crystal	case	method	remark	result
amorphous In-Ga-Zn-O (In:Ga:Zn = 10:1:1)	O atom (of a hydroxyl; neighbours In at 2.17 Å (which has 6 O), Ga at 2.28 Å (6 O), In at 2.35 Å (5 O); H at 0.979 Å; 0.98 Å from the defect) at interstitial H (charge -1; as a hydroxyl; nearest metals In at 2.5 Å, In at 2.7 Å, In at 2.8 Å, Ga at 2.8 Å and Ga at 2.9 Å)	HSE06 on r2SCAN geometries	such values missed their lab check; a learned potential made the glass; it may ionize in a larger cell; metals trap two of the electrons, and in HSE06 such forms are almost never as stable as charge +1	¹⁷O QCC (C_Q) -5.39 MHz; quadrupolar asymmetry 0.86
a-InZnO (In:Zn = 1:5)	O atom (bonded to 1 In and 3 Zn; 2.98 Å from the defect) at an O vacancy holding one H (charge +1; as H on metal; the missing O was bonded to 2 In and 2 Zn; nearest metals Zn at 1.9 Å, In at 2.2 Å, In at 2.4 Å, Zn at 2.7 Å and Zn at 3.6 Å)	HSE06 on r2SCAN geometries	such values missed their lab check; a learned potential made the glass	¹⁷O QCC (C_Q) 2.15 MHz
amorphous In-Ga-Zn-O (In:Ga:Zn = 1:1:4)	O atom (bonded to 2 In and 2 Zn at 1.97 to 2.48 Å), defect-free, quenched sample 6	HSE06 on r2SCAN geometries	such values missed their lab check; a learned potential made the glass	¹⁷O QCC (C_Q) 1.90 MHz
amorphous In-Ga-Zn-O (In:Ga:Zn = 3:2:1)	O atom (bonded to 3 In and 1 Zn at 2.03 to 2.25 Å), defect-free, quenched sample 5	HSE06 on r2SCAN geometries	such values missed their lab check; a learned potential made the glass; the sign means little, as η is near 1	¹⁷O QCC (C_Q) -1.88 MHz
a-InGaO (In:Ga = 2:1)	O atom (bonded to 3 In and 1 Ga; 3.42 Å from the defect) at an O vacancy holding one H (charge +1; as H on metal; the missing O was bonded to 4 In; nearest metals In at 2.1 Å, In at 2.1 Å, In at 2.4 Å, In at 2.5 Å and Ga at 3.4 Å)	r2SCAN meta-GGA	such values missed their lab check; a learned potential made the glass	¹⁷O QCC (C_Q) 3.39 MHz; quadrupolar asymmetry 0.31
a-GaZnO (Ga:Zn = 5:1)	O atom (bonded to 3 Ga; 2.84 Å from the defect) at an O vacancy holding two H (charge 0; as two H on metals; the missing O was bonded to 2 Ga and 1 Zn; nearest metals Ga at 1.7 Å, Ga at 1.9 Å, Zn at 2.0 Å, Ga at 3.0 Å and Ga at 3.2 Å)	r2SCAN meta-GGA	such values missed their lab check; a learned potential made the glass	¹⁷O QCC (C_Q) 6.07 MHz; quadrupolar asymmetry 0.57
a-GaZnO (Ga:Zn = 1:2)	O atom (bonded to 3 Ga at 1.87 to 1.89 Å), defect-free, quenched sample 3	r2SCAN meta-GGA	such values missed their lab check; a learned potential made the glass	¹⁷O QCC (C_Q) 6.15 MHz; quadrupolar asymmetry 0.07
amorphous In-Ga-Zn-O (In:Ga:Zn = 1:4:1)	O atom (bonded to 1 In and 2 Ga; to 2 In and 2 Ga without the defect; 3.10 Å from the defect) at an O vacancy (charge 0; the missing O was bonded to 3 Ga; nearest metals Ga at 1.2 Å, Ga at 1.7 Å, Ga at 3.0 Å, Zn at 3.1 Å and Ga at 3.5 Å)	HSE06 on r2SCAN geometries	such values missed their lab check; a learned potential made the glass	¹⁷O QCC (C_Q) -3.10 MHz
amorphous In-Ga-Zn-O (In:Ga:Zn = 2:1:3)	O atom (bonded to 1 In, 1 Ga and 2 Zn at 1.82 to 2.14 Å), defect-free, quenched sample 5	HSE06 on r2SCAN geometries	such values missed their lab check; a learned potential made the glass	¹⁷O QCC (C_Q) -1.94 MHz
amorphous In-Zn oxide (In:Zn = 2:1)	O atom (bonded to 3 In; 2.93 Å from the defect) at an O vacancy (charge 0; the missing O was bonded to 3 In and 1 Zn; nearest metals In at 1.2 Å, In at 2.2 Å, In at 2.4 Å, Zn at 2.6 Å and In at 3.6 Å)	r2SCAN meta-GGA	such values missed their lab check; a learned potential made the glass; it may ionize in a larger cell; the sign means little, as η is near 1	¹⁷O QCC (C_Q) 5.21 MHz; quadrupolar asymmetry 0.91
a-GaZnO (Ga:Zn = 2:1)	O atom (bonded to 2 Ga and 1 Zn; 2.98 Å from the defect) at interstitial H (charge -1; as H on metal; nearest metals Zn at 1.6 Å, Zn at 1.7 Å, Zn at 2.8 Å, Ga at 3.0 Å and Zn at 3.1 Å)	LAK on r2SCAN geometries	such values missed their lab check; a learned potential made the glass; usually not the lowest form at this charge	¹⁷O QCC (C_Q) -5.79 MHz
amorphous In-Ga-Zn-O (In:Ga:Zn = 1:2:1)	O atom (bonded to 1 In, 1 Ga and 1 Zn; 3.17 Å from the defect) at interstitial H (charge -1; as a hydroxyl; nearest metals Zn at 2.2 Å, Ga at 2.2 Å, In at 2.7 Å, Zn at 2.8 Å and Ga at 3.1 Å)	LAK on r2SCAN geometries	such values missed their lab check; a learned potential made the glass; metals trap two of the electrons, and in HSE06 such forms are almost never as stable as charge +1	¹⁷O QCC (C_Q) 5.00 MHz
a-InGaO (In:Ga = 1:1)	O atom (bonded to 3 In and 1 Ga; 3.57 Å from the defect) at an O vacancy (charge 0; the missing O was bonded to 3 In and 1 Ga; nearest metals Ga at 1.6 Å, In at 2.1 Å, In at 2.6 Å, In at 2.6 Å and Ga at 3.6 Å)	LAK on r2SCAN geometries	such values missed their lab check; a learned potential made the glass	¹⁷O QCC (C_Q) -2.20 MHz
amorphous In-Ga-Zn-O (In:Ga:Zn = 3:1:1)	O atom (bonded to 1 In, 1 Ga and 1 Zn; 3.93 Å from the defect) at interstitial H (charge -1; as a hydroxyl; nearest metals Ga at 2.4 Å, Zn at 2.5 Å, In at 2.6 Å, In at 2.8 Å and In at 2.9 Å)	HSE06 on r2SCAN geometries	such values missed their lab check; a learned potential made the glass; it may ionize in a larger cell; metals trap two of the electrons, and in HSE06 such forms are almost never as stable as charge +1; includes a lasting rearrangement of the glass	¹⁷O QCC (C_Q) -3.94 MHz
a-InZnO (In:Zn = 5:1)	O atom (bonded to 4 In; 3.87 Å from the defect) at interstitial H (charge +1; as a hydroxyl; nearest metals Zn at 2.3 Å, In at 2.4 Å, In at 2.4 Å, In at 2.6 Å and In at 3.7 Å)	r2SCAN meta-GGA	such values missed their lab check; a learned potential made the glass	¹⁷O QCC (C_Q) -2.33 MHz; quadrupolar asymmetry 0.67
amorphous In-Zn oxide (In:Zn = 1:3)	O atom (bonded to 1 In and 2 Zn at 1.93 to 2.03 Å), defect-free, quenched sample 5	r2SCAN meta-GGA	such values missed their lab check; a learned potential made the glass; the sign means little, as η is near 1	¹⁷O QCC (C_Q) -4.88 MHz; quadrupolar asymmetry 0.93
amorphous Ga₂O₃ (a-Ga₂O₃)	O atom (bonded to 3 Ga; 3.15 Å from the defect) at an O vacancy holding two H (charge 0; as two H on metals; the missing O was bonded to 3 Ga; nearest metals Ga at 1.9 Å, Ga at 2.2 Å, Ga at 2.6 Å, Ga at 2.7 Å and Ga at 2.9 Å)	HSE06 on r2SCAN geometries	such values missed their lab check; a learned potential made the glass	¹⁷O QCC (C_Q) 5.10 MHz
a-InGaO (In:Ga = 1:5)	O atom (bonded to 3 Ga at 1.86 to 1.88 Å) (the highest in coupling of 3 such), defect-free, quenched sample 4	r2SCAN meta-GGA	such values missed their lab check; a learned potential made the glass	¹⁷O QCC (C_Q) 6.67 MHz; quadrupolar asymmetry 0.22
amorphous In-Ga-Zn-O (In:Ga:Zn = 2:1:2)	O atom (bonded to 3 In and 1 Zn at 2.09 to 2.34 Å), defect-free, quenched sample 5	HSE06 on r2SCAN geometries	such values missed their lab check; a learned potential made the glass	¹⁷O QCC (C_Q) 2.67 MHz
amorphous In-Ga-Zn-O (In:Ga:Zn = 2:3:1)	O atom (bonded to 2 Ga and 1 Zn; 3.60 Å from the defect) at interstitial H (charge -1; as H on metal; nearest metals Ga at 1.5 Å, Ga at 2.5 Å, Ga at 2.7 Å, In at 2.9 Å and In at 3.2 Å)	HSE06 on r2SCAN geometries	such values missed their lab check; a learned potential made the glass; usually not the lowest form at this charge	¹⁷O QCC (C_Q) 4.80 MHz
InGaZnO₄ quenched into the amorphous state at 3 K ps⁻¹	O atom (bonded to 2 Ga and 1 Zn at 1.84 to 2.13 Å), defect-free, quenched sample 6	HSE06 on r2SCAN geometries	such values missed their lab check; a learned potential made the glass; the sign means little, as η is near 1	¹⁷O QCC (C_Q) -5.53 MHz
amorphous In-Ga-Zn-O (In:Ga:Zn = 1:3:6)	O atom (bonded to 1 In, 1 Ga and 1 Zn; 3.24 Å from the defect) at interstitial H (charge -1; as a hydroxyl; nearest metals Zn at 2.6 Å, Zn at 2.7 Å, Zn at 2.9 Å, Ga at 3.0 Å and In at 3.2 Å)	r2SCAN meta-GGA	such values missed their lab check; a learned potential made the glass; it may ionize in a larger cell; metals trap two of the electrons, and in HSE06 such forms are almost never as stable as charge +1	¹⁷O QCC (C_Q) 5.14 MHz; quadrupolar asymmetry 0.19
amorphous Ga-Zn oxide (Ga:Zn = 1:1)	O atom (bonded to 2 Ga and 1 Zn; 3.28 Å from the defect) at an O vacancy holding one H (charge -1; as H on metal; the missing O was bonded to 2 Ga and 2 Zn; nearest metals Ga at 1.7 Å, Zn at 2.1 Å, Ga at 2.3 Å, Zn at 2.4 Å and Zn at 2.8 Å)	HSE06 on r2SCAN geometries	such values missed their lab check; a learned potential made the glass; it may ionize in a larger cell; metals trap two of the electrons	¹⁷O QCC (C_Q) 4.61 MHz
a-GaZnO (Ga:Zn = 1:5)	O atom (bonded to 1 Ga and 2 Zn at 1.81 to 1.95 Å), defect-free, quenched sample 3	HSE06 on r2SCAN geometries	such values missed their lab check; a learned potential made the glass	¹⁷O QCC (C_Q) -4.77 MHz